{"compound": "amorphous InGaZnO4 of low density (5.24 g/cm³)", "system": "In atom (bonded to 4 O; 2.21 Å from the defect) at an O vacancy (charge +2; the missing O was bonded to 1 In, 1 Ga and 1 Zn; nearest metals In at 2.2 Å, Zn at 2.2 Å, Ga at 2.8 Å, Zn at 3.1 Å and In at 3.5 Å)", "method": "HSE06 on r²SCAN geometries", "remark": "such values missed their lab check, which had only other elements; a learned potential made the glass; includes a lasting rearrangement of the glass", "quadrupole coupling C_Q of ¹¹⁵In [MHz]": 274}
{"compound": "amorphous In-Ga-Zn oxide (In:Ga:Zn = 3:2:1)", "system": "In atom (with a share of the trapped electrons; neighbours O at 2.23, 2.23, 2.24 and 2.38 Å; nearest metal In at 2.81 Å; 4.25 Å from the defect) at interstitial H (charge -1; as a hydroxyl; nearest metals Zn at 2.3 Å, Ga at 2.5 Å, In at 2.7 Å, In at 2.7 Å and In at 2.7 Å)", "method": "r²SCAN", "remark": "such values missed their lab check, which had only other elements; a learned potential made the glass; it may ionize in a larger cell; metals trap two of the electrons, and in HSE06 such forms are almost never as stable as charge +1; includes a lasting rearrangement of the glass; the sign means little, as η is near 1", "quadrupole coupling C_Q of ¹¹⁵In [MHz]": -263, "field-gradient asymmetry η": 0.98}
{"compound": "amorphous In-Zn-O with In:Zn = 1:1", "system": "In atom (bonded to 5 O; 1.81 Å from the defect) at an O vacancy (charge +2; the missing O was bonded to 4 In; nearest metals In at 1.8 Å, In at 2.3 Å, In at 2.7 Å, In at 2.7 Å and In at 3.4 Å)", "method": "r²SCAN", "remark": "such values missed their lab check, which had only other elements; a learned potential made the glass; the structure isn't a minimum in HSE06; includes a lasting rearrangement of the glass", "quadrupole coupling C_Q of ¹¹⁵In [MHz]": -308, "field-gradient asymmetry η": 0.71}
{"compound": "amorphous phase of In-Ga-Zn-O with 3:1:2 cation stoichiometry", "system": "In atom (bonded to 5 O; 3.79 Å from the defect) at an O vacancy holding one H (charge +1; as H on metal; the missing O was bonded to 1 In and 3 Zn; nearest metals Zn at 2.0 Å, In at 2.1 Å, Zn at 2.4 Å, Zn at 2.5 Å and Zn at 3.4 Å)", "method": "LAK on r²SCAN geometries", "remark": "such values missed their lab check, which had only other elements; a learned potential made the glass", "quadrupole coupling C_Q of ¹¹⁵In [MHz]": 164}
{"compound": "amorphous In-Ga-Zn oxide (In:Ga:Zn = 2:1:2)", "system": "In atom (bonded to 5 O; 2.67 Å from the defect) at interstitial H (charge -1; as H on metal; nearest metals Zn at 1.5 Å, Zn at 1.9 Å, Zn at 2.3 Å, In at 2.7 Å and Zn at 3.3 Å)", "method": "LAK on r²SCAN geometries", "remark": "such values missed their lab check, which had only other elements; a learned potential made the glass; usually not the lowest form at this charge; includes a lasting rearrangement of the glass", "quadrupole coupling C_Q of ¹¹⁵In [MHz]": -306}
{"compound": "amorphous In-Ga-Zn oxide (In:Ga:Zn = 1:3:2)", "system": "In atom (with a share of the trapped electrons; neighbours O at 2.20, 2.27 and 2.35 Å; nearest metal Zn at 2.88 Å; 3.05 Å from the defect) at interstitial H (charge -1; as a hydroxyl; nearest metals Ga at 2.4 Å, Zn at 2.5 Å, In at 3.1 Å, Ga at 3.4 Å and Zn at 3.7 Å)", "method": "HSE06 on r²SCAN geometries", "remark": "such values missed their lab check, which had only other elements; a learned potential made the glass; it may ionize in a larger cell; metals trap two of the electrons, and in HSE06 such forms are almost never as stable as charge +1", "quadrupole coupling C_Q of ¹¹⁵In [MHz]": 329, "field-gradient asymmetry η": 0.53}
{"compound": "amorphous form of In2O3", "system": "In atom (with a share of the trapped electrons; neighbours O at 2.12, 2.17, 2.20 and 2.26 Å; nearest metal In at 3.04 Å; 4.05 Å from the defect) at interstitial H (charge -1; as a hydroxyl; nearest metals In at 2.6 Å, In at 2.7 Å, In at 2.8 Å, In at 2.9 Å and In at 2.9 Å)", "method": "HSE06 on r²SCAN geometries", "remark": "such values missed their lab check, which had only other elements; a learned potential made the glass; it may ionize in a larger cell; metals trap two of the electrons, and in HSE06 such forms are almost never as stable as charge +1; includes a lasting rearrangement of the glass", "quadrupole coupling C_Q of ¹¹⁵In [MHz]": 312, "field-gradient asymmetry η": 0.33}
{"compound": "amorphous In-Ga-O with In:Ga = 3:1", "system": "In atom (bonded to 6 O at 2.11 to 2.51 Å), defect-free, quenched sample 1", "method": "LAK on r²SCAN geometries", "remark": "such values missed their lab check, which had only other elements; a learned potential made the glass", "quadrupole coupling C_Q of ¹¹⁵In [MHz]": 251}
{"compound": "amorphous In-Zn-O with In:Zn = 5:1", "system": "In atom (bonded to 5 O; to 4 O without the defect; 3.89 Å from the defect) at an O vacancy (charge 0; the missing O was bonded to 4 In; nearest metals In at 1.8 Å, In at 2.0 Å, In at 2.8 Å, In at 2.8 Å and In at 3.7 Å)", "method": "LAK on r²SCAN geometries", "remark": "such values missed their lab check, which had only other elements; a learned potential made the glass; the structure isn't a minimum in HSE06; it may ionize in a larger cell; includes a lasting rearrangement of the glass", "quadrupole coupling C_Q of ¹¹⁵In [MHz]": 121}
{"compound": "amorphous phase of In-Ga-Zn-O with 4:2:3 cation stoichiometry", "system": "In atom (bonded to 5 O; 3.19 Å from the defect) at an O vacancy holding one H (charge +1; as H on metal; the missing O was bonded to 2 In and 1 Ga; nearest metals Ga at 1.7 Å, In at 2.2 Å, In at 2.3 Å, Zn at 2.7 Å and Zn at 3.5 Å)", "method": "HSE06 on r²SCAN geometries", "remark": "such values missed their lab check, which had only other elements; a learned potential made the glass", "quadrupole coupling C_Q of ¹¹⁵In [MHz]": 222}
{"compound": "amorphous In-Ga-Zn oxide (In:Ga:Zn = 5:1:3)", "system": "In atom (bonded to 6 O at 2.13 to 2.34 Å) (the lower in coupling of 2 such), defect-free, quenched sample 2", "method": "r²SCAN", "remark": "such values missed their lab check, which had only other elements; a learned potential made the glass", "quadrupole coupling C_Q of ¹¹⁵In [MHz]": -126, "field-gradient asymmetry η": 0.64}
{"compound": "amorphous phase of In-Ga-Zn-O with 4:1:1 cation stoichiometry", "system": "In atom (neighbours O at 2.09, 2.10, 2.12, 2.16 and 2.22 Å; nearest metal Zn at 3.12 Å; 2.29 Å from the defect) at an O vacancy (charge +2; the missing O was bonded to 4 In; nearest metals In at 2.3 Å, In at 2.3 Å, In at 2.5 Å, In at 2.6 Å and Ga at 3.7 Å)", "method": "HSE06 on r²SCAN geometries", "remark": "such values missed their lab check, which had only other elements; a learned potential made the glass", "quadrupole coupling C_Q of ¹¹⁵In [MHz]": 370, "field-gradient asymmetry η": 0.40}
{"compound": "amorphous In-Ga-Zn oxide (In:Ga:Zn = 10:1:1)", "system": "In atom (bonded to 5 O; to 6 O without the defect; 2.51 Å from the defect) at an O vacancy (charge +2; the missing O was bonded to 4 In; nearest metals In at 2.2 Å, In at 2.5 Å, In at 2.6 Å, In at 2.6 Å and In at 3.7 Å)", "method": "LAK on r²SCAN geometries", "remark": "such values missed their lab check, which had only other elements; a learned potential made the glass", "quadrupole coupling C_Q of ¹¹⁵In [MHz]": 176}
{"compound": "amorphous phase of In-Ga-Zn-O with 3:1:1 cation stoichiometry", "system": "In atom (bonded to 5 O; 3.89 Å from the defect) at interstitial H (charge +1; as a hydroxyl; nearest metals In at 2.6 Å, In at 2.7 Å, Zn at 2.9 Å, In at 2.9 Å and In at 3.1 Å)", "method": "LAK on r²SCAN geometries", "remark": "such values missed their lab check, which had only other elements; a learned potential made the glass", "quadrupole coupling C_Q of ¹¹⁵In [MHz]": -198}
{"compound": "amorphous phase of In-Ga-Zn-O with 1:1:2 cation stoichiometry", "system": "In atom (bonded to 4 O and 1 H; to 4 O without the defect; 2.15 Å from the defect) at interstitial H (charge -1; as H on metal; nearest metals Zn at 1.7 Å, Zn at 1.9 Å, In at 2.2 Å, Zn at 2.7 Å and Ga at 3.5 Å)", "method": "LAK on r²SCAN geometries", "remark": "such values missed their lab check, which had only other elements; a learned potential made the glass; usually not the lowest form at this charge", "quadrupole coupling C_Q of ¹¹⁵In [MHz]": -173}
{"compound": "amorphous In-Zn-O with In:Zn = 1:5", "system": "In atom (bonded to 5 O; 3.12 Å from the defect) at interstitial H (charge +1; as a hydroxyl; nearest metals Zn at 2.4 Å, Zn at 2.5 Å, Zn at 2.6 Å, Zn at 2.6 Å and Zn at 2.7 Å)", "method": "HSE06 on r²SCAN geometries", "remark": "such values missed their lab check, which had only other elements; a learned potential made the glass; includes a lasting rearrangement of the glass", "quadrupole coupling C_Q of ¹¹⁵In [MHz]": -117}